{"formula": "Zr2OsAl3", "sg": "No. 194", "xc": "r2SCAN", "transport spin polarisation P_t (negative for minority spin) [%]": 10, "ħω_p (minimum over directions) [eV]": 2.18, "maximum plasma frequency over all directions [eV]": 3.85, "resistivity–mean free path product [10⁻¹⁶ Ω m²]": 22.4, "ρ × λ (best axis) [10⁻¹⁶ Ω m²]": 14.3, "worst-axis ρλ product [10⁻¹⁶ Ω m²]": 31.1}